Compound & Space group & System & Method & Surface energy [J m⁻²] \\
\hline
Sc3GeSe2 & Immm & (103) surface & DFT-r2SCAN & 0.68 \\